Simulation summary

U2N2Te [I4/mmm, No. 139] by r²SCAN → ωp 0.90 eV, √⟨v_F²⟩ 1.27 ×10⁵ m/s, λ × ρ0 87.6 ×10⁻¹⁶ Ω m², lowest plasma frequency ωp 0.59 eV, highest plasma frequency ωp in any direction 1.02 eV, resistivity × MFP along the best axis 70.5 ×10⁻¹⁶ Ω m²
W2CuBiO8 [P-1, No. 2], Sn_Bi defect, in the growth that favours it most by r2SCAN with HSE06 band edges → defect formation energy at the valence band maximum (q = +1) 0.20 eV
Au3Pd4Ni [I4/mmm, No. 139] by r²SCAN → magnitude of the Pd quadrupole coupling constant 37.3 MHz, highest ν_NQR(Pd) 10.6 MHz
K4Ru2H7P4O18 [P21/c] by r2SCAN shifted to the HSE06 gap → long-wavelength refractive index 1.75, electronic contribution to the dielectric constant 3.06, refractive index at a wavelength of 589 nm 1.10, double refraction at long wavelengths 0.233, birefringence at a wavelength of 589 nm 1.691, direct-transition absorption onset at α = 1 × 10⁴ cm⁻¹ 1.96 eV
MnCuS2 [I-42d, No. 122] by r2SCAN with spin–orbit coupling → anisotropy constant K -0.0041 MJ/m³, E_MCA -0.0019 meV per magnetic atom
IrLaAsF [P4/nmm, No. 129] by r²SCAN → zz component of the Ir electric-field-gradient tensor in its principal axis system -8.52 ×10²¹ V/m², ηQ(Ir) 0.00
CsCa(N3)3·H2O [P-1, No. 2], V_H defect, site 2i at 0.03 0.54 0.31, in equilibrium with the phases into which the crystal would decompose by r2SCAN with HSE06 band edges (remark: further charges may be stable) → defect formation energy at the valence band maximum (q = +1) 1.40 eV, defect formation energy at the valence band maximum (q = 0) 1.40 eV, defect formation energy at the valence band maximum (q = -1) 3.77 eV
LaAu3Al [P63/mmc] by r²SCAN → magnitude of the Au quadrupole coupling constant 287 MHz, highest ν_NQR(Au) 145 MHz